Within optB88-vdW, Ta2W3Ge2Si8 in Fmm2 is found to have a mean density of states in a window of roughly ±0.4 eV centred on E_F of 0.258 states/eV per atom.